Simulation summary

TASK predicts that SnZrO3 (Amm2, No. 38) has a direction-averaged hole mass mh (harmonic mean) of 0.600 mₑ and a median optical transition energy of 7.723 eV.
SOGGA11 predicts that Pd4AuCuSn2 (Pmmm, No. 47) (-4.5% biaxial strain in the (001) plane) has an atomic volume of 16.2 Å3/atom.
DFT (PBEsol) gives FeIrPt6 (I4/mmm, No. 139) (-1% biaxial strain in the (001) plane) a calculated energy gap of 0.00 eV.
DFT (PBEsol) gives LaMnPtGe2 (I-4m2, No. 119) (-1% biaxial strain in the (001) plane) an atomic volume of 18.5 Å3/atom.
DFT (r2SCAN) gives BeCu4S5 (R3m, No. 160) an enthalpy of formation of -0.45 eV atom⁻¹.
PET-OMAD-S (machine-learned potential) gives La3LuBiSb3 (Amm2, No. 38) (+0.75% biaxial strain in the (001) plane) (remark: doubtful: it relaxed to a cell whose proportions differ from the given one's by over 8%) an energy difference ΔE with respect to the unstrained lattice of 1.001 meV atom⁻¹ and an average in-plane normal stress (+ tensile, − compressive) of 0.659 GPa.
DFT (PBEsol) gives AgIn3Sb3 (I4mm, No. 107) (at 6 GPa) an electronic DOS in a window of about ±0.2 eV centered on the Fermi energy of 0.490 states/eV per atom.
HLE17 predicts that CdMg3O4 (Pmm2, No. 25) has a photon energy at which the absorption coefficient reaches 10 μm⁻¹ of 3.860 eV, a reflectivity R(λ = 589 nm) of 7.364 %, a real refractive index (589 nm) of 1.745, a k (589 nm) of 0.000, a real refractive index (193 nm) of 1.724 and a k (193 nm) of 0.307.
DFT (PBEsol) gives KNaSr2Cl6 (R3) (+1.5% uniaxial strain along [11-20]) (remark: doubtful) a direction-averaged hole mass mh (harmonic mean) of 1.502 mₑ.
hybrid DFT (HSE06) gives Bi3O4I (P4/mmm, No. 123) an electron effective mass of 0.23 mₑ.
evGW0@r2SCAN gives CTe2 (Pa-3, No. 205) a calculated energy gap of 2.64 eV.
GW (G0W0 from PBEsol) predicts that Y6ScInN8 (P2/m, No. 10) (-0.8% uniaxial strain along [100]) has a calculated Eg (direct) of 1.127 eV.